InGaZnO4 in the amorphous state, Ga atom (bonded to 4 O; 2.93 Å from the defect) at interstitial H (charge -1; as a hydroxyl; nearest metals Ga at 2.4 Å, Ga at 2.5 Å, Ga at 2.7 Å, In at 2.8 Å and Ga at 2.9 Å) by r2SCAN meta-GGA (remark: not checked against measurements; a learned potential made the glass; it may ionize in a larger cell; metals trap two of the electrons, and in HSE06 such forms are almost never as stable as charge +1; without the cell's charged background, about 0.2 eV higher per unit of positive charge; with the core hole its sign may differ) => initial-state chemical shift of the Ga 1s binding energy from its mean in the defect-free film 0.10 eV, Ga 1s BE shift (initial state only, same atom, defective minus pristine) -0.22 eV